RPBE ΔSCF on r²SCAN+rVV10 geometries run on clean NiSi(010) (Pnma setting, b the shortest axis), N atom (bonded to 2 C and Si) of intact adsorbed SiH2(NEt2)2, coverage 0.44 × 10¹⁴ cm⁻² (remark: not checked against measurements; the thin slab distorts; the surface is metastable, as it has a lower form) finished: core-level N 1s binding-energy shift (relative to N bonded to 2 C and Si in gaseous SiH2(NEt2)2, after adding the adsorbate-free surface's work function) = -0.23 eV
r²SCAN ΔSCF on r²SCAN+rVV10 geometries run on hydroxylated monoclinic ZrO₂ (1̄11) facet with 4.5 μ-OH groups per nm², N atom (bonded to H, C and Si; accepting an H bond from O) of intact adsorbed SiH2(NHtBu)2, coverage 0.75 × 10¹⁴ cm⁻² (remark: not checked against measurements; a bond of the surface opens) finished: core-level N 1s binding-energy shift (relative to N bonded to H, C and Si in gaseous SiH2(NHtBu)2) = -0.76 eV, initial-state part of the N 1s shift (relative to N bonded to H, C and Si in gaseous SiH2(NHtBu)2) = 0.59 eV, final-state (screening) part of the N 1s shift (relative to N bonded to H, C and Si in gaseous SiH2(NHtBu)2) = -1.35 eV
HSE06 ΔSCF run on Al₀.₂₅Ga₀.₇₅N with Si₃N₄ films on its polar faces, N atom (bonded to 3 Ga at 1.84 to 1.85 Å; 0.0 Å from the defect's centre; 1.0 Å into the Al0.25Ga0.75N from the interface at the N face (000-1) of Al0.25Ga0.75N) at an N dangling bond (backed by three Ga) (charge -1; 1.0 Å into the Al0.25Ga0.75N from the interface at the N face (000-1) of Al0.25Ga0.75N) in a stack (remark: atoms' shifts narrowly missed their lab check; one small model of the interface) finished: core-level N 1s binding-energy shift (relative to the mean line inside the Al0.25Ga0.75N without the defect) = -1.53 eV
PBEsol ΔSCF on r²SCAN+rVV10 geometries run on bare diamond(100), with symmetric dimers (2×1), N atom (in C8H23HfN4; bonded to 2 C and Hf; N-C 1.45 to 1.46 Å, N-Hf 2.07 Å; one of 2 alike) of reacted Hf(NMe2)4 (split into C8H23HfN4 (on C) and H (on C)), coverage 0.99 per nm² (remark: not checked against measurements; other products may be lower) finished: core-level N 1s binding-energy shift (relative to N bonded to 2 C and Hf in gaseous Hf(NMe2)4) = -0.24 eV
HSE06 ΔSCF on r²SCAN+rVV10 geometries run on hydroxylated α-Al₂O₃(0001) termination with 15.3 μ-OH/nm², N atom (in a molecule with no bond to the surface; bonded to 2 C and Hf; one of 4 alike) of intact adsorbed Hf(NEt2)4, coverage 0.73 × 10¹⁴ cm⁻² (remark: not checked against measurements) finished: core-level N 1s binding-energy shift (relative to N bonded to 2 C and Hf in gaseous Hf(NEt2)4) = -0.68 eV
PBEsol ΔSCF on r²SCAN+rVV10 geometries run on a-Ta₂O₅ functionalized with OH at 4.7 groups/nm², N atom (bonded to 2 H and C, and to Ta of the surface) of intact adsorbed aniline, coverage 0.79 × 10¹⁴ cm⁻² (remark: not checked against measurements; one small patch, and a learned potential made the glass; the surface is metastable, as it has a lower form) finished: core-level N 1s binding-energy shift (relative to N bonded to 2 H and C in gaseous aniline) = -0.50 eV
PBEsol ΔSCF on HSE06 geometries run on GaN(0001)–Al₂O₃ interface structure, N atom (bonded to 4 Ga at 1.88 to 2.10 Å; 2.5 Å from the defect's centre; 3.6 Å into the GaN from the interface at the Ga face (0001) of GaN) at a Ga vacancy (charge -3; 6.1 Å into the GaN from the interface at the Ga face (0001) of GaN) in a stack (remark: atoms' shifts narrowly missed their lab check; one small model of the interface; the glass has partly ordered; not converged with the cell's size) finished: core-level N 1s binding-energy shift (relative to the same atom without the defect) = -1.55 eV, initial-state part of the N 1s shift (relative to the same atom without the defect) = -1.65 eV
PBEsol ΔSCF on HSE06 geometries run on GaN with Si₃N₄ films on its polar faces, N atom (bonded to 3 Ga at 1.84 to 1.86 Å; 0.0 Å from the defect's centre; 0.8 Å into the GaN from the interface at the N face (000-1) of GaN) at an N dangling bond (backed by three Ga) (charge -1; 0.8 Å into the GaN from the interface at the N face (000-1) of GaN) in a stack (remark: atoms' shifts narrowly missed their lab check; one small model of the interface) finished: core-level N 1s binding-energy shift (relative to the same atom without the defect) = -2.43 eV, initial-state part of the N 1s shift (relative to the same atom without the defect) = -1.97 eV, final-state (screening) part of the N 1s shift (relative to the same atom without the defect) = -0.46 eV
r²SCAN ΔSCF on r²SCAN+rVV10 geometries run on adsorbate-free Cu(100), N atom (bonded to N and O, and to Cu of the surface) of intact adsorbed N2O, coverage 0.99 × 10¹⁴ cm⁻² (remark: not checked against measurements; at best metastable, as a reacted form is lower) finished: core-level N 1s binding-energy shift (relative to N bonded to N and O in gaseous N2O, after adding the adsorbate-free surface's work function) = -8.20 eV, initial-state part of the N 1s shift (relative to N bonded to N and O in gaseous N2O, after adding the adsorbate-free surface's work function) = -2.73 eV, final-state (screening) part of the N 1s shift (relative to N bonded to N and O in gaseous N2O, after adding the adsorbate-free surface's work function) = -5.47 eV
r²SCAN ΔSCF on r²SCAN+rVV10 geometries run on hydroxyl-covered monoclinic HfO₂(1̄11) with OH densities of 2.3 nm⁻² (terminal) and 2.3 nm⁻² (bridging), N atom (in C6H17HfN3; bonded to 2 C and Hf, and to Hf of the surface; N-C 1.48 Å, N-Hf 2.18 Å, N-surface Hf 2.39 Å) of the adsorbed product of the step O-Hf(NMe2)3* + O → O-Hf(NMe2)2(NMeCH2)* + OH (earlier: Hf(NMe2)4 binds at O-H and loses NMe2 as HNMe2), coverage 0.76 × 10¹⁴ cm⁻² (remark: not checked against measurements; the product may have lower forms) finished: core-level N 1s binding-energy shift (relative to N bonded to 2 C and Hf in gaseous Hf(NMe2)4) = 0.26 eV, initial-state part of the N 1s shift (relative to N bonded to 2 C and Hf in gaseous Hf(NMe2)4) = 1.33 eV, final-state (screening) part of the N 1s shift (relative to N bonded to 2 C and Hf in gaseous Hf(NMe2)4) = -1.07 eV
RPBE ΔSCF on r²SCAN+rVV10 geometries run on adsorbate-free cubic-phase TaN(100) with structural distortion, N atom (bonded to 2 C and Hf, and to Ta of the surface; N-C 1.47 to 1.48 Å, N-Hf 2.13 Å, N-surface Ta 2.37 Å) of intact adsorbed Hf(NEtMe)4, coverage 0.65 × 10¹⁴ cm⁻² (remark: not checked against measurements; the thin slab distorts; the surface is metastable, as it has a lower form; the slab is probably too thin, so it may be 0.4 eV off; the hole is probably overscreened in this small cell) finished: core-level N 1s binding-energy shift (relative to N bonded to 2 C and Hf in gaseous Hf(NEtMe)4, after adding the adsorbate-free surface's work function) = 0.20 eV
PBEsol ΔSCF on r²SCAN geometries run on wurtzite aluminium nitride (space group P6₃mc, No. 186), nearest-neighbor Zr_Al–Zr_Al pair, charge -2, atom: N with 2 Al at 1.78 Å and 2 Zr at 2.10 to 2.26 Å, 2.1 Å from the defect (remark: such values missed their lab check) finished: core-level N 1s binding-energy shift (relative to the perfect crystal) = -2.16 eV